DFT results

Compound, System, Method, Remark, (+2/+1) charge transition level above the a-InGaZn4O7 VBM [eV]
interstitial O atom in the vicinity of the a-HfO2/a-InGaZn4O7 interface, "d = 0.3 Å from interface 2 into the a-HfO2, bonded to 1 O (charge +2), bonded to 1 Hf, 1 In and 1 Zn (charge -2)", TASK, one site in one model; the glass itself may hold the carrier; includes a wider rearrangement of the stack; not converged with the cell's size; its depth differs with its charge; the same calculation in HSE06 missed its lab check, 0.16